Simulation summary

We ran r²SCAN on tetragonal strontium palladium germanide SrPdGe₃ (space group I4mm, tetragonal) and found that its electrical resistivity at 300 K is 21.4 μΩ-cm.

We ran r²SCAN on tetragonal ordered BeSe₀.₂₅Te₀.₇₅ (space group P-4m2, tetragonal) (at 6 GPa) (remark: without LO-TO splitting) and found that its top zone-centre optical mode is 598 1/cm.